We ran RPBE//rev-vdW-DF2 on the reaction Ir(MeCp)(cod)* → Ir(cyclo[C(CH2)CHCHCHCH])(cod)* + H* on Ir(111) precovered with 7.4 O per nm² (1.61 nm² cell, cod: 1,5-cyclooctadiene) (remark: any barrier to entering the layer is left out) and found that its apparent activation barrier, referenced to the gas-phase reactant is 1.85 eV. We ran rev-vdW-DF2 on the reaction HCOOH* → HCO* + OH* on Mo(110) precovered with 1.1 PhMe per nm² (A = 1.75 nm²) (remark: this method missed its lab check on clean surfaces' barriers; any barrier to entering the layer is left out) and found that its apparent activation barrier, referenced to the gas-phase reactant is -1.36 eV. When the reaction Ru(cod)(CO)3* → Ru(cod)(CO)2* + CO* on Ru(0001) precovered with 10.1 H per nm² (1.59 nm² cell, cod: 1,5-cyclooctadiene) is calculated with r2SCAN+rVV10//rev-vdW-DF2 (remark: the same calculation in rev-vdW-DF2 missed its lab check on clean surfaces' barriers; the search may have missed a lower arrangement of the layer), the apparent activation barrier, referenced to the gas-phase reactant is -3.99 eV. We ran rev-vdW-DF2 on the elementary step HI_ad → H_ad + I_ad on the Rh(111) surface in the presence of 3.0 coadsorbed PF3 per nm² (A = 1.01 nm²) (remark: this method missed its lab check on clean surfaces' barriers; any barrier to entering the layer is left out; the saddle is mainly another motion than the bond's breaking) and found that its apparent activation barrier, referenced to the gas-phase reactant is -0.84 eV.